MgTaCo2 [Fm-3m] (on the lattice of MgTaRu2) was studied in HSE06, where its theoretical band gap Eg equals 0.0 eV.

Within r2SCAN+rVV10, PtSe6SnTi [P3m1] (uniaxially strained by +2% along [1-100]) is found to have a theoretical band gap Eg of 0.0 eV.

Within r2SCAN+D3(BJ), C20H14S2 [P2_1/c] (4 GPa) is found to have a theoretical band gap Eg of 0.8 eV.

Within HSE06, Mg2SnY3 [P-3m1] ((0001)-plane biaxial strain: +2.4%, cell clamped out of plane) is found to have a theoretical band gap Eg of 0.0 eV.

HgPbSe2 [P-4m2] was studied in LDA, where its theoretical band gap Eg equals 0.2 eV.

Within HSEsol, ordered Zr0.5Ti0.5PtSi [R3m] is found to have a theoretical band gap Eg of 1.8 eV.

Within SCAN0, C11H20N2O3 [P1] (at 4 GPa) is found to have a theoretical band gap Eg of 7.4 eV.

Within GW (G₀W₀@r2SCAN), V2O5 [P-1] is found to have a theoretical band gap Eg of 3.4 eV. As measured, V2O5 (Pmmn) has a band gap of 2.3 eV.

Within r2SCAN, Hg4Mg2SSe5 [P3m1] ((0001) biaxial strain, ε = -1%) is found to have a theoretical band gap Eg of 0.0 eV.

F8MgO2V2 [C2/m] (1 GPa) was studied in r2SCANh, where its theoretical band gap Eg equals 4.6 eV.

Ag7Cd [Fmmm] was studied in rMS-RPBEl, where its theoretical band gap Eg equals 0.0 eV.

Within DSH, C6H15N3O7 [P2_1] is found to have a theoretical band gap Eg of 8.8 eV.

ordered Mg0.25Zn0.75Se [Cm] (Cm-ordered, unlike-pair fraction 42%) was studied in HSEsol, where its theoretical band gap Eg equals 2.4 eV.

Au2GaMg2 [Immm] ((010) biaxial strain, ε = +1%) was studied in PBEsol, where its theoretical band gap Eg equals 0.0 eV.

Al2B2CoMn2 [Cmmm] was studied in PBEsol, where its theoretical band gap Eg equals 0.0 eV.

Within HSE06, BS [P6_3mc] is found to have a theoretical band gap Eg of 0.0 eV. In the lab, BS (rhombohedral (r-BS), R-3m) shows an optical gap of 3.1 eV (powder, absorption onset at 400 nm, p-type, UV-vis absorption).

N2O8SnSr [C2/m] was studied in SOGGA11-X, where its theoretical band gap Eg equals 7.0 eV.

AgAu2Ca3Tl3 [P-62m] ((0001)-plane biaxial strain: +3%, cell clamped out of plane) was studied in r2SCAN, where its theoretical band gap Eg equals 0.0 eV.

AsBaO6Sb [P312] was studied in LMBJ, where its theoretical band gap Eg equals 5.3 eV.

Within TASK, Cl6Ni2Pb [P-31m] is found to have a theoretical band gap Eg of 2.0 eV.

Ba2Fe3O9Sr [P-3m1] (sheared by +0.75% between the [11-20] and [1-100] axes) was studied in HISS, where its theoretical band gap Eg equals 0.0 eV.

Within vdW-DF-C09, TaV3O8 [R-3] is found to have a theoretical band gap Eg of 0.0 eV.

Ge2Li4OS5 [Cm] was studied in RS-DDH+SOC, where its theoretical band gap Eg equals 2.2 eV.

Within r2SCAN, F6FeRb [R-3m] (up-up-down spin configuration) is found to have a theoretical band gap Eg of 2.3 eV.

F2O6P2Ti [P-3m1] was studied in GW (G₀W₀@r2SCAN), where its theoretical band gap Eg equals 5.0 eV.

Within HSE06+D3(BJ), ordered InGaTe1.5Se1.5 [Cm] is found to have a theoretical band gap Eg of 1.0 eV.

Within r2SCAN, Au2BiIn [P-1] is found to have a theoretical band gap Eg of 0.0 eV.

VTa8 [I4/mmm] (on the lattice of VMo8) was studied in HSE03, where its theoretical band gap Eg equals 0.0 eV.

Within HSE06, Br5ClRb2Ti [I4mm] (at the lattice parameters of Rb2ZrClBr5) is found to have a theoretical band gap Eg of 2.8 eV.

Within HSE06+D3(BJ), Se2Te4Zr3 [P-3m1] ((0001) biaxial strain, ε = -2.25%) is found to have a theoretical band gap Eg of 0.0 eV.

C26H26S2 [P-1] (3 GPa) was studied in r2SCAN+D3(BJ), where its theoretical band gap Eg equals 2.3 eV.

GaMnPdRh [F-43m] was studied in HSE06, where its theoretical band gap Eg equals 0.0 eV.